First-principles data

r2SCAN+rVV10 predicts that an unsupported (110) nanosheet comprising 6 cationic layers of t-Hf₀.₅Zr₀.₅O₂ (P42/nmc) (alternating Hf/Zr planes, NH replacing O at a coverage of 1 per 26 Å² per side, indexed to a 3.6 × 3.6 × 5.2 Å cell) (remark: not checked against measurements; it may have no barrier to the lower form; only metastable) has a mean cation–NH bond distance for 2-fold coordinated NH at the surface of 2.14 Å, a mean Bader charge qB of surface NH species shared by 2 metal centres of -1.17 e, an average surface M–O_2c bond length of 2.02 Å, an average Bader charge of 2-fold coordinated surface O of -1.28 e, an average surface M–O_4c bond length of 2.23 Å and an average Bader charge of 4-fold coordinated surface O of -1.35 e. r2SCAN+rVV10 predicts that a free-standing (010) film of 6 cation layers cut from monoclinic (P21/c) HfO2 (with 1 × (O replaced by NH) on each face per 26 Å² cell) (remark: not checked against measurements) has a mean cation–NH bond distance for 2-fold coordinated NH at the surface of 2.06 Å, a mean Bader charge qB of surface NH species shared by 2 metal centres of -1.15 e, an average surface M–O_2c bond length of 1.97 Å, an average Bader charge of 2-fold coordinated surface O of -1.25 e, an average surface M–O_4c bond length of 2.21 Å and an average Bader charge of 4-fold coordinated surface O of -1.37 e.